Calculated properties

## amorphous phase of InGaZnO4 (270 K/ps quench), O atom (neighbours Ga at 1.79 Å (which has 4 O), Zn at 1.95 Å (5 O), Zn at 1.96 Å (4 O)), pristine structure from quench run 7, 1 eV line broadening, absolute energy scale set by the measured peak of ZnO
r²SCAN with a full core hole results
remark: not checked against measurements; a learned potential made the glass
O K-edge absorption cross section at the 1st of 2 peaks: 1.03 Mb
σ_abs at O K-edge peak 2 of 2: 0.65 Mb

## amorphous multicomponent oxide with In, Ga and Zn cations in a mole ratio of 2:3:1, O atom (neighbours Ga at 1.93 Å (which has 4 O), In at 2.22 Å (6 O), Zn at 2.22 Å (4 O), In at 2.34 Å (6 O); 3.91 Å from the defect) at an O vacancy (charge +2; the missing O was bonded to 1 In and 2 Ga; nearest metals In at 1.9 Å, Ga at 2.5 Å, Ga at 2.6 Å, Ga at 3.0 Å and Ga at 3.3 Å), spectral broadening 1 eV, measured ZnO peak used as the energy calibration standard
r²SCAN with a full core hole results
remark: not checked against measurements; a learned potential made the glass
oxygen K-shell absorption cross-section σ at the spectrum's only peak: 1.27 Mb

## amorphous Ga-Zn oxide (Ga:Zn = 5:1), O atom (neighbours Ga at 1.89 Å (which has 4 O), Ga at 1.93 Å (4 O), Ga at 2.07 Å (4 O); 3.15 Å from the defect) at an O vacancy (charge +2; the missing O was bonded to 2 Ga and 2 Zn; nearest metals Ga at 2.2 Å, Ga at 2.4 Å, Zn at 2.5 Å, Zn at 2.8 Å and Ga at 3.4 Å), 1 eV broadening, energy scale calibrated to ZnO's measured peak
r²SCAN with a full core hole results
remark: not checked against measurements; a learned potential made the glass
O K-edge absorption cross section at the 1st of 3 peaks: 1.10 Mb
σ_abs at O K-edge peak 2 of 3: 1.15 Mb
O K-edge absorption cross section at the 3rd of 3 peaks: 0.92 Mb

## amorphous In-Zn mixed oxide with a molar In-to-Zn ratio of 1:3, O atom (of a hydroxyl; neighbours Zn at 1.99 Å (which has 4 O), Zn at 1.99 Å (4 O), Zn at 1.99 Å (4 O); H at 1.033 Å; 1.03 Å from the defect) at interstitial H (charge +1; as a hydroxyl; nearest metals Zn at 2.4 Å, Zn at 2.4 Å, Zn at 2.5 Å, Zn at 2.5 Å and In at 3.0 Å), spectral broadening 1 eV, measured ZnO peak used as the energy calibration standard
r²SCAN with half a core hole results
remark: not checked against measurements; a learned potential made the glass; includes a lasting rearrangement of the glass
O K-edge absorption cross section at the 1st of 2 peaks: 0.78 Mb
σ_abs at O K-edge peak 2 of 2: 1.61 Mb